Computed values

| Compound | Symmetry | System | Theory | Remark | Result |
|---|---|---|---|---|---|
| tetragonal Na3PaF8(001)/cubic SrTiO3(100) interface | - | - | r²SCAN+rVV10 with HSE06 band edges | - | valence band offset ΔE_v (positive if lower in the substrate) -3.10 eV; conduction band offset ΔE_c (positive if lower in the substrate) -0.129 eV |
| tetragonal BaTe3(001)/tetragonal BaHfN2(001) junction | - | - | r²SCAN+rVV10 | - | interface separation energy 0.650 J/m^2; shortest interatomic distance across the interface 2.07 Å; interfacial dipole 2.65 eV |
| hexagonal Zr(0001)/cubic ZrO2(111) junction | - | - | r²SCAN+rVV10 | - | shortest interatomic distance across the interface 2.23 Å; interfacial dipole 0.553 eV |
| trigonal Sm2O2S(01-11)/hexagonal GaN(11-20) interface | - | - | r²SCAN+rVV10 with HSE06 band edges | 4f levels left out | valence band offset ΔE_v (positive if lower in the substrate) -0.371 eV; conduction band offset ΔE_c (positive if lower in the substrate) 0.362 eV |
| hexagonal Li3As(0001)/hexagonal CdS(0001)A interface, fit 2 | - | - | r²SCAN+rVV10 with HSE06 band edges | - | valence band offset ΔE_v (positive if lower in the substrate) 1.91 eV; conduction band offset ΔE_c (positive if lower in the substrate) 0.800 eV |
| trigonal BaMg2Bi2(0001)/triclinic In4Sn3O12(001) junction | - | - | r²SCAN+rVV10 | - | interface separation energy 2.26 J/m^2; shortest interatomic distance across the interface 1.93 Å; interfacial dipole -2.07 eV |
| cubic Ir(100)/tetragonal CaHCl(001) junction, fit 2 | - | - | r²SCAN+rVV10 | - | shortest interatomic distance across the interface 2.51 Å; interfacial dipole 1.26 eV |
| P-6m2 WC(11-20) on Pnma Mg2SiO4(100), fit 2 | - | - | r²SCAN+rVV10 with HSE06 band edges | this method failed a lab check: a barrier's change between two metals on one substrate | n-SBH 2.82 eV; p-SBH 3.96 eV |
| tetragonal Pb2ZrTiO6(100) [perovskite (110)]/perovskite SrBiO3(010) interface | - | - | r²SCAN+rVV10 with HSE06 band edges | - | valence band offset ΔE_v (positive if lower in the substrate) -0.774 eV |
| F-43m GaP(111)B on C2/m BiS2(10-1) | - | - | r²SCAN+rVV10 | - | shortest interatomic distance across the interface 2.11 Å; interfacial dipole 1.03 eV |
| defect chalcopyrite ZnAl2Te4(100)/monoclinic Ga2O3(100) junction, fit 2 | - | - | r²SCAN+rVV10 | - | interface separation energy 0.187 J/m^2; shortest interatomic distance across the interface 3.16 Å; interfacial dipole -0.340 eV |
| SnSe on MoS2 | - | - | HSE06 with r²SCAN's spin-orbit shift | - | theoretical bandgap of the bottom layer 2.07 eV; theoretical bandgap of the top layer 1.51 eV |
| orthorhombic CaZrO3(100)/rhombohedral BiFeO3(11-20) junction | - | - | r²SCAN+rVV10 | - | shortest interatomic distance across the interface 2.00 Å |
| hexagonal Ta2AlC(0001)/cubic Sc3InN(111) junction | - | - | r²SCAN+rVV10 | - | interface separation energy 4.58 J/m^2; shortest interatomic distance across the interface 2.24 Å; contact potential difference Φ(film) − Φ(substrate) 0.521 eV |
| tetragonal Hf5Te4(100)/bcc K(110) junction, fit 2 | - | - | r²SCAN+rVV10 | - | interface separation energy 0.565 J/m^2; shortest interatomic distance across the interface 3.30 Å; contact potential difference Φ(film) − Φ(substrate) 0.982 eV |
| P-4m2 Ga2AsP(112) [zincblende (110)] on Pnma YF3(010) | - | - | r²SCAN+rVV10 with HSE06 band edges | - | valence band offset ΔE_v (positive if lower in the substrate) 5.72 eV; conduction band offset ΔE_c (positive if lower in the substrate) -2.84 eV |
| orthorhombic Sc2Te3(001)/trigonal SiO2(10-11) junction, fit 2 | - | - | r²SCAN+rVV10 | - | shortest interatomic distance across the interface 1.92 Å |
| zinc-blende GaBi | F-43m, cubic | (110)-oriented surface | r²SCAN+rVV10 | - | surface energy 0.53 J/m^2 |
| hexagonal MnBi(10-10)/cubic RuAl(110) junction | - | - | r²SCAN+rVV10 | - | interface separation energy 2.19 J/m^2; shortest interatomic distance across the interface 2.71 Å; contact potential difference Φ(film) − Φ(substrate) -0.402 eV |
| cubic CdSe(111)A/rhombohedral Bi2Se3(0001) interface | - | - | r²SCAN+rVV10 with HSE06 band edges | - | valence band offset ΔE_v (positive if lower in the substrate) 0.559 eV; conduction band offset ΔE_c (positive if lower in the substrate) 1.73 eV |
| face-centered cubic Ag(111)/orthorhombic Sr3Sn2O7(001) junction, fit 2 | - | - | r²SCAN+rVV10 | - | shortest interatomic distance across the interface 2.19 Å; interfacial dipole -0.0508 eV |
| BaTe2 (barium telluride) | I4/mcm, tetragonal | - | r2SCAN meta-GGA | - | work of adhesion at the interface with Ag(111) calculated with the r2SCAN functional 0.62 J/m^2; specific interfacial energy in contact with silver (111) using the r2SCAN functional 0.66 J/m^2; wetting ratio W_ad/2γ with Ag(111) (r²SCAN) 0.34 |
| tetragonal Zr3Si(110)/cubic LaMg2(110) junction | - | - | r²SCAN+rVV10 | - | interface separation energy 2.35 J/m^2; shortest interatomic distance across the interface 2.81 Å; contact potential difference Φ(film) − Φ(substrate) 0.115 eV |
| GaSe on SnS | - | - | HSE06 with r²SCAN's spin-orbit shift | - | theoretical bandgap of the bottom layer 2.13 eV; theoretical bandgap of the top layer 2.98 eV |